formula, space group, system, theory, remark, surface energy γ [J/m²]
Cu3ZnAl2(001) slab, "Imma, #74", 18.8 Å film, GGA-PBEsol, -, 1.13
Ti2Ni2Al, P4/mbm, "(100) surface, 10.1 Å film", GGA-PBEsol, -, 2.55
InAl3Sb4, R3m, "(11-20) surface, 11.1 Å film", LDA, doubtful: it includes the strain energy of another functional's geometry, 0.66
CaLa2Pt2(100) slab, "P4/mbm, #127", 4.0 Å film, PET-MAD-S 1.6 (machine-learned potential), -, 0.99
TaNbP2(010) slab, "Pc, #7", 4.7 Å film, GGA-PBEsol, -, 2.33
BeZn2SeTe2(11-20) slab, "P3m1, #156", 4.1 Å film, PET-OMAD-S (machine-learned potential), -, 0.30
Y2ZnIn(110) slab, "Fm-3m, #225", 5.1 Å film, MACE-MPA-0 (machine-learned potential), -, 0.90
MgHg2SeTe2, Cm, "(010) surface, 9.0 Å film", MS0, doubtful: it includes the strain energy of another functional's geometry, 0.20
Zr2TaSiC4, P3m1, "(11-20) surface, 6.8 Å film", BEEF-vdW, doubtful: it includes the strain energy of another functional's geometry, 1.53
SrIn8(100) slab, "I4/mmm, #139", 4.9 Å film, PET-OMAD-S (machine-learned potential), -, 0.50
Li5NBr2, Immm, "(010) surface, 12.0 Å film", r²SCAN, doubtful: it includes the strain energy of another functional's geometry, 0.41
Ru2NiAl2(110) slab, "I4mm, #107", 6.2 Å film, HSE12, doubtful: it includes the strain energy of another functional's geometry, 2.13
IrB(100) slab, "Cmcm, #63", 10.1 Å film, MACE-MPA-0 (machine-learned potential), -, 2.22
CsGaBr4(100) slab, "Pnma, #62", 12.2 Å film, PET-OMAD-S (machine-learned potential), -, 0.06
Ba2SrWO6(010) slab, "C2/m, #12", 12.0 Å film, PET-OMAD-S (machine-learned potential), -, 0.86
Y2Ni3Cu(10-10) slab, "P63/mmc, #194", 13.2 Å film, HSE06, doubtful: it includes the strain energy of another functional's geometry, 1.32
TiTaW4(100) slab, "Cmmm, #65", 6.7 Å film, GGA-PBEsol, -, 3.25
KHfO3(010) slab, "C2/c, #15", 11.4 Å film, GGA-PBEsol, -, 1.30
Cu3Sn(111) slab, "Pm-3m, #221", 11.0 Å film, r²SCAN, -, 0.80
SrCo2PAs, I4mm, "(100) surface, 7.6 Å film", r²SCAN, doubtful: it includes the strain energy of another functional's geometry, 1.17
LiRuO3, P21/m, "(001) surface, 21.3 Å film", r²SCAN+rVV10, -, 1.08
Ba2Ag2S2Se(001) slab, "C2/m, #12", 17.8 Å film, rev-vdW-DF2, doubtful: it includes the strain energy of another functional's geometry, 0.42
Y2BiTe(11-20) slab, "R-3m, #166", 10.9 Å film, AM05, doubtful: it includes the strain energy of another functional's geometry, 0.88
La2PdAgGe2(11-20) slab, "P-6m2, #187", 4.4 Å film, HSE06, doubtful: it includes the strain energy of another functional's geometry, 1.11